First-principles data

## tetragonal VW2TiSi8 (P4/mmm)
LDA results
mean density of states in a window of roughly ±0.4 eV centred on E_F: 0.313 states/eV per atom

## monoclinic Ba2Bi3 (C2/m)
optB88-vdW results
mean density of states in a window of roughly ±0.4 eV centred on E_F: 0.461 states/eV per atom

## Au4Cd2Sn3BiSb2 (I-42m)
GGA-PBEsol results
remark: doubtful
mean density of states in a window of roughly ±0.4 eV centred on E_F: 0.375 states/eV per atom

## monoclinic Zr2InC (Cm)
HSE results
mean density of states in a window of roughly ±0.4 eV centred on E_F: 0.273 states/eV per atom

## rhombohedral Zr2CrZn3 (R-3m)
optB86b-vdW results
mean density of states in a window of roughly ±0.4 eV centred on E_F: 0.964 states/eV per atom
maximum local spin moment: 1.844 μB

## Ta3AlC2 MAX phase, ε_[0001] = +0.5%, uniaxial
r²SCAN+SOC results
mean density of states in a window of roughly ±0.4 eV centred on E_F: 0.168 states/eV per atom
energy relative to the unstrained structure: 0.340 meV/atom
uniaxial stress σ (positive in tension): 1.715 GPa

## CrFe5Ir2N2 (I4/mmm)
LDA results
remark: doubtful
mean density of states in a window of roughly ±0.4 eV centred on E_F: 1.020 states/eV per atom
degree of spin polarisation around E_F: -28.86 %
maximum local spin moment: 2.287 μB

## monoclinic ordered Zr0.5Ti0.5N (C2/m)
HISS results
mean density of states in a window of roughly ±0.4 eV centred on E_F: 0.305 states/eV per atom

## orthorhombic Pd9AlIn2 (Immm)
r²SCAN+rVV10 results
mean density of states in a window of roughly ±0.4 eV centred on E_F: 0.451 states/eV per atom
mixing energy relative to Pd3In and Pd3Al in the I4/mmm structure: 0.664 meV/atom

## TaNbPd4 (C2/m)
GGA-PBEsol results
mean density of states in a window of roughly ±0.4 eV centred on E_F: 0.617 states/eV per atom
highest Γ-point phonon frequency of the simulation cell: 221.5 cm⁻¹
mixing energy relative to TaPd2 and NbPd2 in the Immm structure: 0.652 meV/atom

## TaCu3 (P4/mmm)
GGA-PBEsol results
mean density of states in a window of roughly ±0.4 eV centred on E_F: 1.348 states/eV per atom
highest Γ-point phonon frequency of the simulation cell: 182.0 cm⁻¹

## Y6AlGaSe4 (C2/m)
WC results
mean density of states in a window of roughly ±0.4 eV centred on E_F: 0.292 states/eV per atom

## orthorhombic Y4AsBi3 (Cmmm)
r²SCAN results
mean density of states in a window of roughly ±0.4 eV centred on E_F: 0.134 states/eV per atom
highest Γ-point phonon frequency of the simulation cell: 188.7 cm⁻¹

## monoclinic Sr2Pt2Ga (C2/m)
r²SCAN results
mean density of states in a window of roughly ±0.4 eV centred on E_F: 0.418 states/eV per atom
highest Γ-point phonon frequency of the simulation cell: 205.8 cm⁻¹

## monoclinic Hf10PbSi (C2/m)
GGA-PBEsol results
mean density of states in a window of roughly ±0.4 eV centred on E_F: 0.985 states/eV per atom
Voigt–Reuss–Hill shear modulus: 47.24 GPa
aggregate Young's modulus Y (VRH): 124.3 GPa
polycrystalline Poisson's ratio ν (Hill average): 0.316
polycrystalline longitudinal elastic wave velocity v_l: 3.612 km s⁻¹
transverse elastic wave velocity in the polycrystal: 1.873 km s⁻¹

## orthorhombic Ti6SnPb (Amm2)
GGA-PBEsol results
mean density of states in a window of roughly ±0.4 eV centred on E_F: 1.183 states/eV per atom
Voigt–Reuss–Hill shear modulus: 39.66 GPa
aggregate Young's modulus Y (VRH): 107.4 GPa
highest Γ-point phonon frequency of the simulation cell: 275.8 cm⁻¹
mixing energy relative to Ti3Sn and Ti3Pb in the Cmcm structure: 1.709 meV/atom
polycrystalline Poisson's ratio ν (Hill average): 0.354